Calculated properties

We ran r2SCAN on an extra He atom in amorphous TiN (in one cell, at the highest saddle of the easiest endless path, with nearby atoms N 1.96, N 2.01, N 2.13, Ti 2.14, Ti 2.16, Ti 2.17 Å away) (remark: a learned potential made the glass) and found that its q_Bader(He) is -0.09 e, its approximate partial volume of He is 7.4 Å³ and its greatest distance moved by a host atom (one of the nitrogen atoms) is 0.47 Å.
We ran r2SCAN+rVV10 on one He atom in a-LaAlO3 (at one cell's lowest site, centred 2.38 Å from the nearest atom of the undisturbed glass, closest contact He to O 2.55 Å, at rest) (remark: a learned potential made the glass) and found that its q_Bader(He) is -0.03 e, its largest atomic displacement u_max (glass atoms only) is 0.17 Å and its glass strain energy is 0.04 eV.